## Ca$_{4}$RhPd$_{3}$ (P4/mmm)
r2SCAN meta-GGA results
Rh 4d electron count per atom (filled states): 9.0
occupied Rh 4d band centre relative to E$_{F}$: -1.52 eV
Pd 4d electron count per atom (filled states): 9.7
occupied Pd 4d band centre relative to E$_{F}$: -2.69 eV

## ScHf$_{3}$Fe$_{8}$ (R3m)
r2SCAN meta-GGA results
Sc 3d electron count per atom (filled states): 2.0
occupied Sc 3d band centre relative to E$_{F}$: -1.87 eV
Hf 5d electron count per atom (filled states): 3.2
occupied Hf 5d band centre relative to E$_{F}$: -2.34 eV
Fe 3d electron count per atom (filled states): 6.8
occupied Fe 3d band centre relative to E$_{F}$: -2.45 eV

## CdZrWO$_{6}$ (P4$_{2}$nm)
r2SCAN meta-GGA results
Cd 4d electron count per atom (filled states): 9.9
occupied Cd 4d band center relative to the valence band maximum: -6.44 eV
Zr 4d electron count per atom (filled states): 1.7
occupied Zr 4d band center relative to the valence band maximum: -3.48 eV
W 5d electron count per atom (filled states): 3.0
occupied W 5d band center relative to the valence band maximum: -4.51 eV

## Na$_{3}$NiIn$_{2}$O$_{6}$ (C2/m)
r²SCAN+U results
Ni 3d electron count per atom (filled states): 8.1
occupied Ni 3d band center relative to the valence band maximum: -3.22 eV
In 5s electron count per atom (filled states): 0.6
occupied In 5s band center relative to the valence band maximum: -4.84 eV
In 5p electron count per atom (filled states): 0.7
occupied In 5p band center relative to the valence band maximum: -3.27 eV